First-principles data

compound & symmetry & theory & calculated band gap [eV] \\
\hline
SrBiCoRuO6 & Pc & HSE06 & 1.96 \\
AgZnF3 & Cmcm & HSE06 & 3.53 \\
YCoNiP2 & I-4m2 & HSE06 & 0.00 \\
Ca6NiAg2 & P21/c & r2SCAN & 0.00 \\